Zr5AlSn3 [P63/mcm], r2SCAN structure by r2SCAN + SOC → mean Fermi velocity 3.32 ×10⁵ m/s
Si2H6 adsorbed on bare Si(100), with buckled dimers (p(2×2)), coverage 0.85 per nm², intact by r2SCAN+rVV10 (remark: at best metastable, as a reacted form is lower in r2SCAN+rVV10) → deformation energy of the surface 0.08 eV, deformation energy of the adsorbate 0.10 eV, interaction energy of the deformed adsorbate and surface -0.81 eV, nonlocal dispersion term of the adsorption energy -0.27 eV
CaTiO₃ (perovskite, 8 f.u. cell, 7 Hf in place of Ti), one special quasirandom structure, stress-free geometry, space group P-1, pseudocubic a ≤ b ≤ c, mechanically clamped single domain at 0 K by PBEsol (remark: the same calculation in r2SCAN+rVV10 missed its lab check; r2SCAN+rVV10 overestimates undoped CaTiO3's permittivity) → lowest principal static permittivity 37.9, middle principal static permittivity 39.3, highest principal static permittivity 59.8
ruthenium (0001) bearing a complete H adlayer in the fcc positions, C atom (in CHOS; bonded to H, O and S) of reacted COS (turned into CHOS (with H from the slab, on Ru)), surface concentration Γ = 0.99 nm⁻² by r2SCAN ΔSCF on r2SCAN+rVV10 geometries (remark: its lab check passed, but had no case like this; other products may be lower) → core-level C 1s binding energy (from the Fermi level, calibrated to one measured line) 286.13 eV
aqueous half-reaction [MoCl(OH)3(H2O)2] + e⁻ ⇌ [MoCl(OH)3(H2O)2]⁻ by ωB97M-V/SMD//B3LYP-D4 with no outer waters and a literature proton hydration energy (remark: this method missed its lab check; the method's mean absolute error on like measurements is 0.49 V; a structure keeps a stray imaginary mode) → standard reduction potential vs SHE -0.74 V
SiCl₄* ⟶ SiCl₃* + Cl* at the Si-terminated (011) facet of RhSi (MnP structure type, lattice constants b < a < c) by RPBE//rev-vdW-DF2 (remark: the reactant is unbound in this method, so this means little) → activation barrier from the adsorbed reactant 1.16 eV
aminated monoclinic HfO₂(001) slab with 3.8 NH₂ and 3.8 OH per nm², both in bridge sites, Cl atom (in Cl3Hf; bonded to Hf; accepting an H bond from N; one of 2 alike) of the adsorbed product of the step N-H* + HfCl4 → N-HfCl3* + HCl, surface concentration Γ = 0.95 nm⁻² by HSE06 ΔSCF on r2SCAN+rVV10 geometries (remark: its lab check passed, but had no case like this; the surface is metastable, as it has a lower form; the product may have lower forms) → core-level Cl 2p3/2 binding energy (from the vacuum level of the adsorbate-free surface, calibrated to one measured line) 202.71 eV
cubic metallic rhodium [Fm-3m], under (001)[100] shear, all other stress components relaxed by RPBE → true shear stress (at 1.4% shear strain) 2.45 GPa, true shear stress (at 3.5% shear strain) 6.04 GPa, true shear stress (at 7% shear strain) 11.4 GPa, true shear stress (at 10.5% shear strain) 15.2 GPa, true shear stress (at 12.2% shear strain) 16.3 GPa, true shear stress (at 14% shear strain) 16.7 GPa